First-principles data

| compound | symmetry | system | theory | remark | electron work function [eV] |
|---|---|---|---|---|---|
| Pd5 V4 | - | (001)-oriented slab, ~7 Å thick, outermost Pd replaced by Ag | HSE06 | - | 4.2 |
| (110) Ag1 Ir2 Mg3 surface | P4/mmm, No. 123 | d_slab = 9.0 Å | optB88-vdW | - | 4.6 |
| silicon monotelluride | P3̄m1, No. 164 | two-dimensional crystal, thickness 1 layer | LDA | doubtful | 3.7 |
| (100) Ag1 Cu1 surface | P4/nmm, No. 129 | d_slab = 8.5 Å | PBEsol | - | 4.4 |
| (001) B1 neptunium monosulfide surface | - | d_slab = 5.4 Å | PBEsol+D4 | - | 3.1 |
| Zr2Pt2Ga | C2/c | (010) surface, 11.2 Å film | r2SCAN | - | 3.8 |
| (100) Cu2 Ga1 Ge1 La1 surface | P4/nmm, No. 129 | d_slab = 6.3 Å | LDA | - | 3.9 |
| (110) Al4 Co3 Cu1 surface | P2/m, No. 10 | d_slab = 9.2 Å | PBEsol | - | 4.6 |
| (010) Sb1 Sc1 Te1 surface | Pnma, No. 62 | d_slab = 8.1 Å | optB88-vdW | - | 4.6 |
| (100) Ba1 P1 Ru1 surface | P4/nmm, No. 129 | d_slab = 6.0 Å | r²SCAN+rVV10 | - | 2.9 |
| (100) Pd1 Si2 Zr2 surface | Immm, No. 71 | d_slab = 5.7 Å | SG4 | - | 3.8 |
| (101̄0) Co1 Ir2 Ru3 surface | P3̄m1, No. 164 | d_slab = 9.2 Å | LDA | - | 4.8 |
| (100) C1 V3 surface | Pmmn, No. 59 | d_slab = 4.1 Å | HSE06 | - | 4.4 |
| Co1 Rh2 W1 | - | (100)-oriented slab, approximately 8 Å in thickness, {0001}-oriented in the parent hexagonal frame, iridium in place of the outermost cobalt | PBEsol | - | 5.4 |
| (010) Ag1 In1 Sr1 Zn2 surface | Imm2, No. 44 | d_slab = 8.7 Å | BEEF-vdW | - | 3.6 |
| (112̄0) Cd1 Eu1 Pb1 surface | P6₃mc, No. 186 | d_slab = 10.0 Å | PBEsol | - | 3.7 |
| (101) Ga1 Pd2 Y2 surface | P4/mbm, No. 127 | d_slab = 11.5 Å | HISS | - | 3.1 |
| (0001) Fe6 Ge4 Sc1 surface | R3̄m, No. 166 | d_slab = 19.6 Å | r²SCAN+rVV10 | not the ground state | 5.2 |
| (010) Sc6 Sn1 Zn5 surface | Cmmm, No. 65 | d_slab = 14.2 Å | r2SCAN | - | 3.8 |
| (100) Ag4 In2 Zn1 surface | C2/m, No. 12 | d_slab = 11.6 Å | BEEF-vdW | - | 4.1 |
| (100) Ge1 Sc1 Te1 surface | P4/nmm, No. 129 | d_slab = 17.2 Å | r²SCAN+SOC | - | 4.5 |
| (001) Cu6 Pd1 Pt5 surface | P2/m, No. 10 | d_slab = 6.5 Å | HSE12s | - | 5.2 |
| (101̄0) Rh3 Sn1 surface | P6₃/mmc, No. 194 | d_slab = 9.6 Å | HSE06 | - | 4.7 |
| (112̄0) Ni2 Pt1 Si3 surface | R3m, No. 160 | d_slab = 7.4 Å | r2SCAN | doubtful: the cells may differ in a second way, such as a distortion that only some of them made, so their differences needn't come from the stated change | 4.9 |